Computed values

V_O + H near the interface of a-HfO2 on a-Al2O3, 0.9 Å into the amorphous HfO2 from interface 1
functional: HSE
remark: one site in one model; this method missed its lab check
isotropic 177Hf hyperfine parameter at the most spin-polarized atom in charge state 0: 37.1 MHz

the aqueous cleavage of the Si-N bond of Si(CH3)(NH2)2-NHSiH3 (a cluster model of SiCN) by OH⁻ with N(CH3)4⁺, 3 further explicit waters, etchant at 1 mol/L, its parts already together, associative path
functional: PBE0-D3(BJ)/SMD//B3LYP-D4
remark: this method missed its lab check
complexation free energy at 25 °C (reactant complex minus separated reactants): 19.1 kJ mol⁻¹
ΔG_TS1 relative to the sum of the isolated reactants (Si–O bond making, T = 25 °C): 71.5 kJ mol⁻¹
Gibbs free energy change for forming the intermediate adduct from the separated reactants at 25 °C: 47.2 kJ mol⁻¹
ΔG(TS2, Si–N cleavage + H transfer) vs. separated reactants at 25 °C: 63.3 kJ mol⁻¹
free energy of the product complex with respect to the isolated reactants at 25 °C: -21.8 kJ mol⁻¹

rearranged form of amorphous HfO2 with F, then modified (O replaced by 2 F: 3.3 per nm²), recoil ejection of HfF5 from the surface, kick along the outward normal to the group HfF5 as a whole with ligands that it shared with its neighbours, which has 1 Hf-O, 1 Hf-F and 4 F-Hf bonds to the surface and whose Hf lies 2.21 Å below the highest atom, 1.19 nm² cell at 0 K, one trajectory after a recoil of 15.99 eV
functional: r2SCAN molecular dynamics
remark: may be off, as the trajectory didn't conserve energy well; a learned potential made the glass
upward displacement of the HfF5 after 141.78 fs: 3.52 Å
upward displacement of the HfF5 after 167.52 fs: 4.03 Å
upward displacement of the HfF5 after 194.36 fs: 4.54 Å
upward displacement of the HfF5 after 221.36 fs: 5.05 Å
upward displacement of the HfF5 after 248.36 fs: 5.55 Å
upward displacement of the HfF5 after 274.94 fs: 6.03 Å

diamond cubic Si (Fd-3m), Sn on Si's site next to interstitial N, net spin 0 μB at charge +1 and 1 μB at charge 0
functional: r²SCAN
offset ΔQ of the potential energy curve minima for charge states +1 and 0: 1.41 amu^½ Å
largest single-atom relaxation between charge states +1 and 0: 0.07 Å

*N2H4 → *NH2NH + *H on C6H6*-precovered Mo(110), 1.1 C6H6* nm⁻², 1.75 nm² cell
functional: RPBE//rev-vdW-DF2
remark: the clean surface's cell may differ in width
transition-state destabilisation relative to the clean surface, both energies referenced to the gas (positive = less stable): 0.16 eV

one Sb adatom at the triangular-microfaceted B step of the Pd(111) surface
functional: transition-state theory on PBEsol
remark: the same calculation in r2SCAN+rVV10 missed its lab check on barriers; the program warned about an electronic state
edge-diffusion jump rate per path along the base of the step at 25 °C: 110 s⁻¹
edge-diffusion jump rate per path along the base of the step at 100 °C: 13000 s⁻¹
edge-diffusion jump rate per path along the base of the step at 250 °C: 2.8e+06 s⁻¹
edge-diffusion jump rate per path along the base of the step at 400 °C: 5.7e+07 s⁻¹

HF attack in aqueous solution that breaks the Si–Si bond of SiH2-Si on a (100)-type edge of a ten-atom silicon cage passivated with hydrogen, 3 further explicit waters, etchant at 1 mol/L, associative path
functional: ωB97M-V/SMD//B3LYP-D4
remark: this method missed its lab check; no saddle was found, so a constrained structure stands in for it
ΔG(TS2, Si–Si cleavage) vs. separated reactants at 25 °C: 94.0 kJ mol⁻¹

a-InGaZnO (In:Ga:Zn = 5:1:6), Zn atom (bonded to 4 O; 3.22 Å from the defect) at an O vacancy holding one H (charge +1; as H on metal; the missing O was bonded to 4 Zn; nearest metals Zn at 1.9 Å, Zn at 1.9 Å, Zn at 1.9 Å, Zn at 2.2 Å and Ga at 3.4 Å)
functional: r²SCAN
remark: such values missed their lab check; a learned potential made the glass
C_Q(⁶⁷Zn): 22.6 MHz
quadrupolar asymmetry: 0.16

hafnium zirconate (Pc, No. 7), La–Ta complex (La_Zr–Ta_Hf), polar orthorhombic phase, Hf and Zr in alternate (001) planes, charge +1, spin 1/2, about C1 symmetry
functional: HSE
remark: a lower, rearranged state exists
total net spin on hafnium atoms: -0.01 electrons
total net spin on lanthanum atoms: 0.03 electrons
total net spin on oxygen atoms: 0.99 electrons
total net spin on tantalum atoms: 0.00 electrons
total net spin on zirconium atoms: -0.02 electrons

gaseous WCl4(OiPr)2, name: tetrachlorodiisopropoxotungsten
functional: ωB97M-V//ωB97X-D3(BJ)
negative-ion energy change on relaxing from the neutral's geometry: -0.26 eV

copper dialuminide (I4/mcm, No. 140), free-standing 1.12 nm thick (101) film, 18 atomic layers, both faces Al-terminated and cut 0.34 Å above the next Cu layer, with 4.3 F atoms/nm² adsorbed in an ordered layer on the top face
functional: r²SCAN
remark: this method missed its lab check on elements' work functions
work function Φ averaged over both faces: 5.06 eV

amorphous In-Zn mixed oxide with a molar In-to-Zn ratio of 2:1, O atom (bonded to 3 In and 1 Zn; 3.31 Å from the defect) at an O vacancy holding one H (charge -1; as H on metal; the missing O was bonded to 4 In; nearest metals In at 1.7 Å, In at 2.4 Å, In at 2.5 Å, In at 2.5 Å and Zn at 2.8 Å)
functional: HSE06 on r2SCAN geometries
remark: such values missed their lab check; a learned potential made the glass; it may ionize in a larger cell; metals trap two of the electrons, and in HSE06 such forms are almost never as stable as charge +1; includes a lasting rearrangement of the glass; the sign means little, as η is near 1
NQCC C_Q for ¹⁷O: 1.65 MHz

amorphous In-Ga mixed oxide with a molar In-to-Ga ratio of 1:5, Ga atom (neighbours O at 1.85, 1.86 and 1.87 Å; H at 1.55 Å; nearest metal Ga at 3.04 Å; 1.55 Å from the defect) at an O vacancy holding one H (charge +1; as H on metal; the missing O was bonded to 3 Ga; nearest metals Ga at 1.9 Å, Ga at 2.1 Å, Ga at 2.4 Å, Ga at 3.4 Å and Ga at 3.6 Å)
functional: HSE06 ΔSCF on r2SCAN geometries
remark: not checked against measurements; a learned potential made the glass; includes a lasting rearrangement of the glass; without the cell's charged background, about 0.2 eV higher per unit of positive charge
Ga 2p core-level shift (CLS) from the mean Ga binding energy in the pristine film: -0.38 eV

ZrCl4 on the As-dimer-terminated GaAs(100)-(2×2) surface with one H on each dimer, coverage 0.78 per nm², intact
functional: ωB97M-V//r2SCAN+rVV10
remark: not checked against measurements
binding energy to the surface (negative if bound): -1.07 eV

amorphous form of In2O3, O atom (neighbours In at 2.08 Å (which has 5 O), In at 2.17 Å (6 O), In at 2.20 Å (6 O), In at 2.58 Å (6 O)), defect-free, quenched sample 5, 1 eV broadening, energy scale calibrated to ZnO's measured peak
functional: r2SCAN with a full core hole
remark: not checked against measurements; a learned potential made the glass
cross section at the 1st of 2 maxima in the O K-edge NEXAFS spectrum: 1.08 Mb
O K-edge XANES peak height (absolute cross section, 2nd of 2 peaks): 0.82 Mb

gas-phase formation of SiH2ISiCl3 and SiCl3I from SiH2I2 and Si2Cl6 by silylation
functional: transition-state theory with Eckart tunneling on PW6B95-D3(BJ)//ωB97X-D3(BJ)
remark: not checked against measurements; a lower saddle may exist
log10 of the high-pressure-limit rate constant (cm³ molecule⁻¹ s⁻¹) at 100 °C: -53.2
log10 of the high-pressure-limit rate constant (cm³ molecule⁻¹ s⁻¹) at 200 °C: -45.2
log10 of the high-pressure-limit rate constant (cm³ molecule⁻¹ s⁻¹) at 300 °C: -40.0
log10 of the high-pressure-limit rate constant (cm³ molecule⁻¹ s⁻¹) at 400 °C: -36.3

gas-phase dissociation SbH(iPr)2⁻ → SbH(iPr)⁻ + iPr
functional: ωB97M-V//ωB97X-D3(BJ)
remark: not checked against measurements; the ion is at best metastable
energy of dissociation at 0 K: 0.30 eV

a shorted capacitor of wurtzite Ga0.67Sc0.33N (0001) between Ru-ended RuAl(001) electrodes, 8 cation planes thick, ordered alloy with zigzag chains of the rarer cation, CsCl-type RuAl strained to fit the film, single domain
functional: r2SCAN+rVV10
remark: this method missed its lab check; an interface reacted; includes any change in the interface's bonding
ΔΦ_B for electrons (P away from electrode − P toward electrode): 0.56 eV
screening length λ_eff: 0.022 Å

amorphous Ga-Zn mixed oxide with a molar Ga-to-Zn ratio of 1:2, O atom (bonded to 1 Ga and 3 Zn; 3.53 Å from the defect) at an O vacancy (charge 0; the missing O was bonded to 1 Ga and 2 Zn; nearest metals Ga at 1.5 Å, Zn at 1.5 Å, Zn at 2.1 Å, Ga at 3.2 Å and Zn at 3.4 Å)
functional: HSE06 on r2SCAN geometries
remark: such values missed their lab check; a learned potential made the glass
NQCC C_Q for ¹⁷O: 3.51 MHz

Si–N acid hydrolysis with H3O⁺(aq) at SiF2-NH in cyclo-SiF2NH(SiH2NH)3 (Si3N4 cluster model), 3 further explicit waters, etchant at 1 mol/L, an alternative to the lowest path found, associative path
functional: r2SCAN-D4/SMD//B3LYP-D4
remark: this method missed its lab check; a structure keeps a stray imaginary mode; ωB97M-V's Si-N barriers are far below those from measured etch rates
activation free energy at 25 °C (largest rise from the reactants or any earlier minimum): 57.0 kJ mol⁻¹

a free-standing (111) film of 6 cation layers cut from monoclinic (P21/c) ZrO2, bare, doped with 1 La for Zr and 1 interstitial H per 49 Å² cell, dopants in the second cation layer
functional: r2SCAN+rVV10
remark: not checked against measurements
ECN_av(La): 7.0
⟨d_bond⟩ of La: 2.444 Å
average Bader charge of La: 2.18 e
shortest La–H distance: 3.71 Å
mean bond-vector change far from the dopant atoms: 0.01 Å

hexagonal boron nitride, C–Si complex (C_B–Si_B), at the measured lattice, charge +1, spin 1/2, about C1 symmetry, nucleus: N with 3 B at 1.45 Å, 3.0 Å from the atom with the most spin
functional: DD-PBE0 on HSE06 geometries
¹⁴N isotropic hyperfine coupling constant: 16.2 MHz
¹⁴N anisotropic hyperfine constant b (A∥ = a + 2b): 4.35 MHz
¹⁴N nuclear quadrupole coupling constant: -0.07 MHz
atomic spin population (Voronoi partitioning): 0.093 electrons

clean α-Al2O3(1-102) surface, etch step *OH + *OH → *O + H2O(g) (H2O forming from OH and a neighbouring OH; once the site has reacted with 2 HCl), 1.22 nm² cell
functional: rev-vdW-DF2//r2SCAN+rVV10
remark: not checked against measurements; the initial surface may have a lower form
rxn energy (to sep. products): 3.70 eV
ΔE (adsorbed products, before desorption): 1.38 eV

rearranged configuration of clean monoclinic ZrO2(001) after HCl adsorption at 8.4 molecules/nm², reaction HCl(g) → HCl(surface, split or whole), 1.07 nm² cell
functional: HSE06//r2SCAN+rVV10
remark: not checked against measurements; a rebuilt layer, which a real surface needn't reach
mean reaction energy between zero coverage and this coverage: -1.16 eV
interval-averaged reaction energy (coverage from 5.6/nm² to the current coverage): -0.72 eV